Calculated properties

Calculations on C_{O} (next to 3 Al) in CaTi2O4-type magnesium aluminate (x_C = 2.5%) with HSE06 yield a unit-cell edge length a of 2.790 angstrom, a lattice parameter b of 9.173 angstrom, a c of 9.375 angstrom, a mean dopant-site bond length (CN = 3) of 2.039 angstrom and a ΔV/V (per-atom volumes) of 0.951 %.
Calculations on a free-standing 2D crystal of Hf3Se2 (No. 139) (3 ML) with rVV10 (remark: doubtful) yield a vacuum work function of 4.11 eV.
Calculations on a (110)-oriented surface of Zn4RhZr5 (No. 123) (9.4 Å thick) with PBEsol yield a vacuum work function of 4.14 eV.
With HSE06, we obtain for the (110) surface of NbVMo2 (Fm-3m) (6.6 Å film) (remark: doubtful: it includes the strain energy of another functional's geometry) a surface energy of 3.06 J m-2.
Calculations on a (010)-oriented surface of AlCuSeTe (No. 9) (16.3 Å thick) with HSE06 yield a theoretical minimum direct band gap of 2.428 eV.
With PET-OMat-S (machine-learned potential), we obtain for In4AuAg (No. 97) a B_0 of 54 GPa.
Calculations on neutral V_{P} (next to 1 Al, 1 Ga and 2 In) in Al2Ga2InP5 (No. 8) (cell size N_atoms = 30) with r2SCAN yield an average displacement of first-nearest-neighbor atoms away from the defect site of -0.178 angstrom and a maximum host-atom displacement of 0.461 angstrom.
With AM05, we obtain for Hg3CdSe2S2 (No. 35) (remark: doubtful: it includes the strain energy of another functional's geometry) an energy of mixing ΔE_mix (reference states: CdHg3Se4 and CdHg3S4, both in space group P-43m) of 5.401 meV atom⁻¹.
Calculations on PtZrHfTe6 (No. 156) with r2SCAN+D3(BJ) yield a unit-cell edge length a of 3.986 angstrom and a c of 19.02 angstrom.
Calculations on Hf_{Ti} in Ti3Si (No. 223) (substitution level 1/24) with PBEsol yield an energy of substitution of 0.40 eV.
Calculations on Ni_{Pd} (site 2 of 3) in Pd4Zr3 (No. 148) (substitution level 1/16) with r2SCAN+rVV10 yield an energy of substitution of 0.99 eV.
Calculations on the (100) surface of LaCo2Ga5 (Immm) (6.0 Å film) with LDA (remark: doubtful: it includes the strain energy of another functional's geometry) yield a surface energy of 1.51 J m-2.
Calculations on a (10-11)-oriented surface of Ag2CaLi2P2 (No. 166) (10.9 Å thick) with LDA (remark: doubtful: it includes the strain energy of another functional's geometry) yield a surface energy of 1.18 J m-2.
With MS-B86bl, we obtain for neutral C_{N} in a sheet of CuNiC4N4 (20 atoms per supercell, pure elements as reference) (remark: doubtful: it includes the strain energy of another functional's geometry) a defect formation energy of 3.71 eV.
With r2SCAN, we obtain for a (110) film of Al2PAs (about 8 Å thick, with Sb for the outermost As) a conduction band minimum below the vacuum level of 4.18 eV.
Calculations on Cu2Ti (No. 191) with PBEsol yield a density of states within about 0.4 eV of the Fermi energy of 0.689 states/eV per atom.
Calculations on a neutral Mg vacancy (14-fold site) in Mg8YAg4 (C2/m) (26-atom cell, from the pure elements) with SevenNet-0 (machine-learned potential) yield a defect formation energy of 0.83 eV.
With PBEsol, we obtain for a (010)-oriented surface of AuAgS2 (No. 12) (5.4 Å thick) a vacuum work function of 5.20 eV.
With r2SCAN, we obtain for the (10-10) surface of Mg3PdAl3Ge2 (P-62m) (17.5 Å film) a density of states within about 0.2 eV of the Fermi energy of 0.265 states/eV per atom.
Calculations on Sn4Au3 (No. 12) with vdW-DF3-opt2 (remark: doubtful: it includes the strain energy of another functional's geometry) yield an E_f of -0.15 eV/atom.
Calculations on neutral Ga_{i} in GaY6As2Se3 (No. 12) (cell size N_atoms = 36) with r2SCAN+SOC yield a density of states within about 0.4 eV of the Fermi energy of 0.310 states/eV per atom.
With r2SCAN, we obtain for Pt3Pd9Hf2Sc2 (No. 139) a theoretical bandgap of 0.00 eV.
With PET-OMat-S (machine-learned potential), we obtain for neutral V_{Si} (next to 2 Ge, 2 Mo, 2 Si and 2 Ta) in Mo3TaGe4Si4 (No. 6) (24 atoms per supercell, pure elements as reference) a defect formation energy of 2.29 eV.
Calculations on Zn4BeS5 (No. 119) with r2SCAN yield an electron effective mass of 0.24 mₑ.